Calculations on a near-interface V_S–H defect in an a-SiO<sub>2</sub>/ML MoS<sub>2</sub> stack (1.5 Å inside the MoS<sub>2</sub> monolayer, measured from interface 1) with r²SCAN+rVV10 (remark: one site in one model; shallow levels aren't counted) yield a most stable charge state for E<sub>F</sub> at the valence band maximum of monolayer MoS<sub>2</sub> of 1 e and an equilibrium charge state (E<sub>F</sub> at the 1L-MoS<sub>2</sub> CBM) of -1 e. Calculations on an S vacancy with added H near the interface of h-BN on monolayer MoS2 (1.5 Å into the monolayer MoS2 from interface 1) with HISS (remark: one site in one model; shallow levels aren't counted; includes a wider rearrangement of the stack) yield a most stable charge state for E<sub>F</sub> at the valence band maximum of monolayer MoS<sub>2</sub> of 1 e and an equilibrium charge state (E<sub>F</sub> at the 1L-MoS<sub>2</sub> CBM) of -1 e. With HSE06+D3(BJ), we obtain for an O dangling bond (backed by two Al) near the interface of amorphous Al2O3 on monolayer MoS2 (1.3 Å into the amorphous Al2O3 from interface 1) (remark: one site in one model; shallow levels aren't counted; the defect moves or rebonds away from this site; includes a wider rearrangement of the stack; its depth differs with its charge) a most stable charge state for E<sub>F</sub> at the valence band maximum of monolayer MoS<sub>2</sub> of 1 e and an equilibrium charge state (E<sub>F</sub> at the 1L-MoS<sub>2</sub> CBM) of -1 e.